Calculated properties

PtGa (P213); r2SCAN; lowest energy change on exchanging the positions of two dissimilar atoms: 2.32 eV
Ta4AlC3 (P63/mmc); r2SCAN; lowest energy change on exchanging the positions of two dissimilar atoms: 2.54 eV
tetragonal Ta3Si4 (I4/mmm, no. 139), elements: metals; r2SCAN; lowest energy change on exchanging the positions of two dissimilar atoms: 2.16 eV
cubic HgCd3Se4 (P-43m, no. 215); HSE06; lowest energy change on exchanging the positions of two dissimilar atoms: -0.01 eV
monoclinic Cu2GeTe2Se (Cc, no. 9), elements: metals; r2SCAN; lowest energy change on exchanging the positions of two dissimilar atoms: 0.69 eV
Cu2ZnSnSe2S2 (Fmm2); r2SCAN; lowest energy change on exchanging the positions of two dissimilar atoms: 0.16 eV
tetragonal TmAgTe2 (P-421m, no. 113); r2SCAN; lowest energy change on exchanging the positions of two dissimilar atoms: 1.04 eV
tetragonal Fe8Ni (I4/mmm, no. 139); r2SCAN; lowest energy change on exchanging the positions of two dissimilar atoms: 0.04 eV
monoclinic Cu2ZrSe3 (C2/m, no. 12); r2SCAN; lowest energy change on exchanging the positions of two dissimilar atoms: 1.59 eV
tetragonal CuGa2AsTe2 (I-4m2, no. 119); r2SCAN; lowest energy change on exchanging the positions of two dissimilar atoms: 0.65 eV
tetragonal Ag3SnTe4 (I-42m, no. 121), elements: metals; r2SCAN; lowest energy change on exchanging the positions of two dissimilar atoms: 0.70 eV
orthorhombic Zn3MoN4 (Pmn21, no. 31); r2SCAN; lowest energy change on exchanging the positions of two dissimilar atoms: 4.08 eV
monoclinic Lu2Mn2Si2C (C2/m, no. 12); r2SCAN; lowest energy change on exchanging the positions of two dissimilar atoms: 2.03 eV
cubic MnSc2S4 (Fd-3m, no. 227); r2SCAN; lowest energy change on exchanging the positions of two dissimilar atoms: 1.09 eV
Ta2Co21B6 (Fm-3m); r2SCAN; lowest energy change on exchanging the positions of two dissimilar atoms: 0.82 eV
tetragonal Au2CdZn (P4/mmm, no. 123); r2SCAN; lowest energy change on exchanging the positions of two dissimilar atoms: 0.42 eV
orthorhombic TbPdAs (Pnma, no. 62); r2SCAN; lowest energy change on exchanging the positions of two dissimilar atoms: 2.90 eV
rhombohedral HgGaSbTe (R3m, no. 160); r²SCAN+rVV10; lowest energy change on exchanging the positions of two dissimilar atoms: 0.12 eV
cubic Hf6Fe16Si7 (Fm-3m, no. 225); r2SCAN; lowest energy change on exchanging the positions of two dissimilar atoms: 0.42 eV
ThFeAl4 (Pmma); r2SCAN; lowest energy change on exchanging the positions of two dissimilar atoms: 2.08 eV
ZrMoGe (Pnma); r2SCAN; lowest energy change on exchanging the positions of two dissimilar atoms: 1.58 eV
tetragonal Mn3FeAl4 (P4/mmm, no. 123); r2SCAN; lowest energy change on exchanging the positions of two dissimilar atoms: -0.24 eV
stannite Cu2HgGeTe4 (I-42m, no. 121); r²SCAN+rVV10; lowest energy change on exchanging the positions of two dissimilar atoms: 0.25 eV
rhombohedral Ge3Te4 (R-3m, no. 166), elements: metals; r2SCAN; lowest energy change on exchanging the positions of two dissimilar atoms: 0.72 eV